Computed values

| formula | system | functional | remark | separation of cation layers 1 and 2 (layer 1 outermost, mean of the two faces) [Å] | separation of cation layers 2 and 3 (layer 1 outermost, mean of the two faces) [Å] | separation of cation layers 3 and 4 (layer 1 outermost, mean of the two faces) [Å] | separation of cation layers 4 and 5 (layer 1 outermost, mean of the two faces) [Å] |
|---|---|---|---|---|---|---|---|
| free-standing rs-ZnO(100) (bulk space group Fm-3m, thickness of 8 cation layers) | 2×2 cell, with 2 H2O taken up on each face per 36 Å² cell | r2SCAN+rVV10 | not checked against measurements | 2.127 | 2.135 | 2.127 | 2.127 |